InGaZnO₄ (IGZO) (P2/m, No. 10), Al(Zn)-Vac(O) complex, cations ordered, O site, first shell of 3 In + 1 Zn with mean distance 2.12 Å, m_tot = 1 μB at q = +2 and 0 μB at q = +1, metastable (not lowest-energy) state at q = +1 by r²SCAN + one-dimensional multiphonon theory with HSE06 coupling (remark: one charge is never the lowest (negative U); the pair isn't bound at some charges; such values missed their lab check badly, and real capture can be far faster) → hole-capture cross section of the +1 charge state at room temperature, direct multiphonon process 3.3e-21 cm²
monoclinic hafnium oxide (P2₁/c, No. 14), Al(Hf)-Hᵢ complex, net spin moment: 1 μB for charge -1, 0 μB for charge -2, metastable defect configuration for charge -1 by HSE06 + one-dimensional multiphonon theory (remark: one charge is never the lowest (negative U); it has rearranged away from the named sites; one vibration describes it poorly; the host also self-traps holes; from an extrapolated curve; other routes probably dominate; near or past the s-wave limit, so it only shows fast capture; depends on where the coupling is taken; such values missed their lab check badly, and real capture can be far faster) → hole-capture cross section of the -2 charge state at room temperature, direct multiphonon process 1.6e-16 cm², hole-capture cross section of the -2 charge state at 150 K, direct multiphonon process 1.1e-16 cm², hole-capture cross section of the -2 charge state at 450 K, direct multiphonon process 3.2e-16 cm², direct multiphonon hole capture coefficient at room temperature for the defect in charge state -2 1e-09 cm³/s, E_a of the hole-capture cross-section σ_p(T) around 300 K (initial charge state q = -2) 0.04 eV
wurtzite AlN (P63mc), Si on N's site, net spin 3 μB at charge +2 and 2 μB at charge +1 by r²SCAN + one-dimensional multiphonon theory with HSE06 coupling (remark: the spin is unsure; such values missed their lab check badly, and real capture can be far faster) → hole-capture cross section of the +1 charge state at room temperature, direct multiphonon process 2.2e-20 cm²
hexagonal gallium nitride, Co(Ga), net spin moment: 4 μB for charge 0, 3 μB for charge -1 by DD-r²SCAN + one-dimensional multiphonon theory with HSE06 coupling (remark: from an extrapolated curve; other routes probably dominate; such values missed their lab check badly, and real capture can be far faster) → hole-capture cross section of the -1 charge state at room temperature, direct multiphonon process 2e-20 cm²
zinc-blende ZnSe, Ni(Zn), net spin moment: 2 μB for charge 0, 1 μB for charge -1 by r²SCAN + one-dimensional multiphonon theory with HSE06 coupling (remark: other routes probably dominate; such values missed their lab check badly, and real capture can be far faster) → direct NMP electron capture cross section, 300 K, charge state 0 1.2e-17 cm²
4H-silicon carbide (P6₃mc, No. 186), B(Si)-Vac(C) complex, h site of C, k site of Si, net magnetization 0 μB in the +1 charge state and 1 μB in the 0 charge state, +1 charge state in a metastable structure by HSE06 + one-dimensional multiphonon theory (remark: from an extrapolated curve; other routes probably dominate; such values missed their lab check badly, and real capture can be far faster) → direct NMP electron capture cross section, 300 K, charge state +1 4.2e-15 cm², direct NMP electron capture cross section, 150 K, charge state +1 5.5e-15 cm², direct NMP electron capture cross section, 450 K, charge state +1 4.6e-15 cm², direct multiphonon rate coefficient for electron capture at room temperature into the defect with initial charge q = +1 8.2e-08 cm³/s, E_a of the electron capture cross section around 300 K, defect initially in charge state +1 0.00 eV
m-zirconia, S(O), at the O site with 3 Zr neighbors (average distance 2.09 Å), spin moment 1 μB in the +1 charge state and 0 μB in the 0 charge state by HISS + one-dimensional multiphonon theory with HSE06 coupling (remark: it has rearranged away from the named sites; one charge is never the lowest (negative U); from an extrapolated curve; other routes probably dominate; depends on where the coupling is taken; such values missed their lab check badly, and real capture can be far faster) → direct NMP electron capture cross section, 300 K, charge state +1 3.5e-22 cm²
β-Ga2O3 (C2/m), interstitial N, net spin 0 μB at charge +3 and 1 μB at charge +2, in a metastable form at charge +3 by DD-r²SCAN + one-dimensional multiphonon theory with HSE06 coupling (remark: the same atoms are lower as another defect; the host also self-traps holes; the repulsion is overstated; such values missed their lab check badly, and real capture can be far faster) → hole-capture cross section of the +2 charge state at room temperature, direct multiphonon process 2.4e-24 cm²